Computed values

A Hf atom (bonded to 1 H at 1.89 Å and 5 O at 2.04 to 2.12 Å; bonded to the added H; 5.4 Å into the amorphous HfO2 from the interface) at interstitial H (charge -1; 6.6 Å into the amorphous HfO2 from the interface) in a stack of HfO2 (amorphous) on WSe2 (monolayer) was studied in r2SCAN ΔSCF on HSE06+D3(BJ) geometries (remark: atoms' shifts narrowly missed their lab check; one small model of the interface; includes a wider rearrangement of the stack; the frozen core made Hf's shifts 21% too large in test molecules), where its core-level Hf 4f binding-energy shift (relative to the same atom without the defect) equals -0.77 eV.
A Hf atom (bonded to 7 O at 2.02 to 2.55 Å and 1 Cl at 2.63 Å; bonded to the added Cl; 3.1 Å into the amorphous HfO2 from the electrode's outer plane) at Cl on O's site (1.9 Å into the amorphous HfO2 from the electrode's outer plane) in a stack of amorphous HfO2 between Ti3AlC(001) electrodes was studied in LAK ΔSCF on r2SCAN geometries (remark: atoms' shifts narrowly missed their lab check; one small model of the interface; the stack's own moments are left out; without the defect, a final state screened by an electron from the metal, up to 1 eV under the poorly screened one; a final state screened by an electron from the metal, up to 1 eV under the poorly screened one; the frozen core made Hf's shifts 21% too large in test molecules), where its core-level Hf 4f binding-energy shift (relative to the same atom without the defect) equals 0.22 eV.
Within r2SCAN ΔSCF on HSE06 geometries, a Hf atom (bonded to 6 O at 1.98 to 2.29 Å; 2.3 Å from the defect's centre; 0.5 Å into the amorphous HfO2 from the interface) at an O vacancy (charge +2; 0.9 Å into the amorphous InGaZnO4 from the interface) in a stack of a-HfO2 on a-InGaZnO4 (remark: atoms' shifts narrowly missed their lab check; one small model of the interface; includes a wider rearrangement of the stack; the frozen core made Hf's shifts 21% too large in test molecules) is found to have a core-level Hf 4f binding-energy shift (relative to the mean line inside the amorphous HfO2 without the defect) of 0.53 eV.
A pair made of a hafnium-on-gallium substitution and a magnesium-on-gallium substitution in beta-Ga2O3 (charge 0, on the Ga site with 6 O at 1.94 to 2.07 Å, atom: Hf with 6 O at 1.97 to 2.19 Å, part of the defect) was studied in HSE06 ΔSCF on r2SCAN geometries (remark: such values missed their lab check, which had only other elements; the frozen core may make Hf's shifts 10 to 20% too large), where its core-level Hf 4f binding-energy shift (relative to Hf on Ga's site at charge +1) equals -0.54 eV.
Within HSE06 ΔSCF, a Hf atom (bonded to 6 O at 2.00 to 2.23 Å; 2.7 Å from the defect's centre; 3.3 Å into the amorphous HfO2 from the interface) at an O vacancy (charge +2; 5.1 Å into the amorphous HfO2 from the interface) in a stack of amorphous HfO2 on amorphous Al2O3 (remark: atoms' shifts narrowly missed their lab check; one small model of the interface; includes a wider rearrangement of the stack; the frozen core made Hf's shifts 21% too large in test molecules) is found to have a core-level Hf 4f binding-energy shift (relative to the mean line inside the amorphous HfO2 without the defect) of 0.58 eV.
A Hf atom (bonded to 4 O at 1.95 to 2.24 Å and 1 Hf at 3.16 Å; 1.7 Å from the defect's centre; 1.0 Å into the monoclinic HfO2 from the interface) at an O vacancy (charge -1; spin moment 1 μB; 0.8 Å into the monoclinic HfO2 from the interface) in a stack of monoclinic HfO2(001) film on an amorphous SiO2 substrate was studied in PBEsol ΔSCF on HSE06 geometries (remark: atoms' shifts narrowly missed their lab check; one small model of the interface; the mean of any spin-split line; includes a move of the unpaired electrons, which photoemission may not show; the frozen core made Hf's shifts 21% too large in test molecules), where its core-level Hf 4f binding-energy shift (relative to the mean line inside the monoclinic HfO2 without the defect) equals -1.33 eV.
A Hf atom (bonded to 6 O at 2.06 to 2.36 Å; 2.1 Å from the defect's centre; 5.4 Å into the amorphous HfO2 from the interface) at an O vacancy (charge 0; 6.2 Å into the amorphous HfO2 from the interface) in a stack of HfO2 (amorphous) on WS2 (monolayer) was studied in HSE06 ΔSCF on HSE06+D3(BJ) geometries (remark: atoms' shifts narrowly missed their lab check; one small model of the interface; the frozen core made Hf's shifts 21% too large in test molecules), where its core-level Hf 4f binding-energy shift (relative to the mean line inside the amorphous HfO2 without the defect) equals -0.53 eV.
A Hf atom (bonded to 4 O at 2.02 to 2.22 Å and 1 Ti at 3.09 Å; 1.8 Å from the defect's centre; 2.5 Å into the monoclinic HfO2(001) from the electrode's outer plane) at an O vacancy (0.9 Å outside the electrode's outer plane) in a stack of TiN(111)/m-HfO2(001)/TiN(111) stack was studied in r2SCAN ΔSCF (remark: atoms' shifts narrowly missed their lab check; one small model of the interface; without the defect, a final state screened by an electron from the metal, up to 1 eV under the poorly screened one; the frozen core made Hf's shifts 21% too large in test molecules), where its core-level Hf 4f binding-energy shift (relative to the same atom without the defect) equals 0.00 eV.
A pair made of a hafnium-on-zirconium substitution and a lanthanum-on-zirconium substitution in monoclinic ZrO2 (space group P21/c) (charge -1, atom: Hf with 7 O at 2.06 to 2.21 Å, part of the defect) was studied in r2SCAN ΔSCF (remark: such values missed their lab check, which had only other elements; the frozen core may make Hf's shifts 10 to 20% too large), where its core-level Hf 4f binding-energy shift (relative to Hf on Zr's site at charge 0) equals -0.18 eV, its initial-state part of the Hf 4f shift (relative to Hf on Zr's site at charge 0) equals -0.18 eV and its final-state (screening) part of the Hf 4f shift (relative to Hf on Zr's site at charge 0) equals 0.00 eV.